First-principles data

GGA-PBE predicts that Ca2ZrTiO6 (Pmm2) (remark: doubtful) has a directional harmonic mean hole mass ⟨1/m_h*⟩⁻¹ of 1.738 mₑ.
AM05 predicts that cesium sodium bismuth fluoride (Cs2NaBiF6) (Fm-3m) has a directional harmonic mean hole mass ⟨1/m_h*⟩⁻¹ of 5.400 mₑ.
LDA gives AlGaIn2SSe3 (P3m1) a directional harmonic mean hole mass ⟨1/m_h*⟩⁻¹ of 0.196 mₑ.
r²SCAN gives Ge2N2O (Cmc2_1) a directional harmonic mean hole mass ⟨1/m_h*⟩⁻¹ of 1.395 mₑ.
GGA-PBEsol predicts that T2-MgAl2C2 (P-3m1) (-2.4% biaxial strain in the (11-20) plane) (remark: doubtful) has a directional harmonic mean hole mass ⟨1/m_h*⟩⁻¹ of 0.623 mₑ.
GGA-PBEsol gives sodium bisulfide (NaSH) (Pbcm) (remark: doubtful) a directional harmonic mean hole mass ⟨1/m_h*⟩⁻¹ of 0.775 mₑ.
GLLB-SC predicts that mercury zinc sulfide (HgZnS2) (P6_3mc) has a directional harmonic mean hole mass ⟨1/m_h*⟩⁻¹ of 0.313 mₑ.
LDA gives barium calcium bromide (Ba3CaBr8) (Pm-3m) a directional harmonic mean hole mass ⟨1/m_h*⟩⁻¹ of 0.893 mₑ.
GGA-PBEsol predicts that O8Si3Sn (Fmm2) (remark: doubtful) has a directional harmonic mean hole mass ⟨1/m_h*⟩⁻¹ of 1.971 mₑ.
GGA-PBE predicts that bismuth antimonate (BiSbO4) (I4_1/a) has a directional harmonic mean hole mass ⟨1/m_h*⟩⁻¹ of 1.462 mₑ.
GGA-PBE gives ScGa2AlO6 (R3) (remark: doubtful) a directional harmonic mean hole mass ⟨1/m_h*⟩⁻¹ of 2.086 mₑ.
rev-vdW-DF2 gives HfZr3O8 (P-4m2) (remark: doubtful) a directional harmonic mean hole mass ⟨1/m_h*⟩⁻¹ of 1.661 mₑ.
GGA-PBEsol predicts that sodium potassium niobium oxide (NaKNb2O6) (R3) (pressure: 2 GPa) (remark: doubtful) has a directional harmonic mean hole mass ⟨1/m_h*⟩⁻¹ of 1.794 mₑ.
RPBE predicts that an isolated sheet of platinum zirconium titanium sulfide (PtZrTiS6) (+0.75% in-plane biaxial strain) has a directional harmonic mean hole mass ⟨1/m_h*⟩⁻¹ of 0.435 mₑ.
revPBE predicts that Sr2Ta2O7 (Fd-3m) has a directional harmonic mean hole mass ⟨1/m_h*⟩⁻¹ of 1.359 mₑ.
LDA predicts that cadmium zinc indium oxide (CdZnIn4O8) (F-43m) (remark: doubtful) has a directional harmonic mean hole mass ⟨1/m_h*⟩⁻¹ of 1.640 mₑ.
r²SCAN predicts that lead tin titanium oxide (Pb2SnTiO6) (P4mm) (+2.4% [110] uniaxial strain) has a directional harmonic mean hole mass ⟨1/m_h*⟩⁻¹ of 0.644 mₑ.
GGA-PBEsol gives YGa2Al3N6 (Cm) a directional harmonic mean hole mass ⟨1/m_h*⟩⁻¹ of 1.481 mₑ.
GGA-PBEsol gives yttrium gallium aluminum nitride (Y2Ga3Al3N8) (Pm) a directional harmonic mean hole mass ⟨1/m_h*⟩⁻¹ of 1.816 mₑ.
GGA-PBE predicts that Zn3SSe2 (Cmc21) (-4.5% biaxial strain in the (100) plane, other dimensions held) has a directional harmonic mean hole mass ⟨1/m_h*⟩⁻¹ of 0.379 mₑ.
revPBE+D3(BJ) predicts that GaIn3S2Se2 (P3m1) has a directional harmonic mean hole mass ⟨1/m_h*⟩⁻¹ of 0.260 mₑ.
revPBE+D3 predicts that tin zinc oxide (SnZnO2) (P4mm) (remark: doubtful) has a directional harmonic mean hole mass ⟨1/m_h*⟩⁻¹ of 1.031 mₑ.
GGA-PBEsol predicts that MgTiO3 (Cm) has a directional harmonic mean hole mass ⟨1/m_h*⟩⁻¹ of 1.751 mₑ.
optB88-vdW predicts that SnSi4C5 (P3m1) has a directional harmonic mean hole mass ⟨1/m_h*⟩⁻¹ of 0.607 mₑ.